| formula | system | theory | remark | log10 of the binding constant at 25 °C |
|---|---|---|---|---|
| the aqueous equilibrium [La(H2O)9]³⁺ + C2O4²⁻ ⇌ [La(C2O4)(H2O)7]⁺ + 2 H2O | ligand, in any protonation state: oxalate | LC-ωPBE-D3(BJ)/SMD//B3LYP-D4 with no outer waters | the same calculation in ωB97M-V/SMD missed its lab check; the method's mean absolute error on like measurements is 8.8 log units | 12.4 |